DFT results

[optB88-vdW//rev-vdW-DF2] reaction Rh(EtCp)(CO)2* → Rh(cyclo[C(CHCH3)CHCHCHCH])(CO)2* + H* on Rh(111) (remark: the same calculation in rev-vdW-DF2 missed its lab check; it probably has a faster way to split): activation barrier from the adsorbed reactant = 0.62 eV, energy of the transition state relative to the gas-phase reactant = -2.80 eV
[rev-vdW-DF2] the reaction cyclo[C(CH2CH3)CH(O)CHCHCHCH]* → PhEt* + O* on Ru(10-11), PhEt: ethylbenzene (remark: this method missed its lab check): activation barrier from the adsorbed reactant = 0.45 eV
[RPBE//rev-vdW-DF2] AlH(CH3)2(ads) → AlH(CH3)(ads) + CH3(ads) on mixed-terminated (Al/Ni) NiAl(110): activation barrier from the adsorbed reactant = 0.53 eV, energy of the transition state relative to the gas-phase reactant = -0.54 eV
[optB88-vdW//rev-vdW-DF2] dissociation step *Mo(CO)2 → *Mo(CO) + *CO on the (111) facet of Mo (remark: the same calculation in rev-vdW-DF2 missed its lab check; the saddle has no imaginary mode on a rigid slab): activation barrier from the adsorbed reactant = 0.36 eV
[RPBE//rev-vdW-DF2] dissociation of adsorbed CH3NCHC(CH2)O into adsorbed CH3NCC(CH2)O and an adsorbed H atom on Ni-terminated δ-Ni2Si(100) (axes b < a < c): activation barrier from the adsorbed reactant = 1.07 eV
[r2SCAN+rVV10//rev-vdW-DF2] the reaction Ta(CH3)2Cl* → Ta(CH3)2* + Cl* on Si-terminated TaSi2(10-12) (remark: the same calculation in rev-vdW-DF2 missed its lab check; the surface itself rearranges): activation barrier from the adsorbed reactant = 0.79 eV
[RPBE//rev-vdW-DF2] bond cleavage in adsorbed MoOCl2 yielding MoCl2* + O* on the Mo/Si termination of tetragonal MoSi2(110): activation barrier from the adsorbed reactant = 0.67 eV
[rev-vdW-DF2] CHOH(a) → HCO(a) + H(a) on CoSi2(110)-Co/Si (remark: this method missed its lab check): activation barrier from the adsorbed reactant = 0.53 eV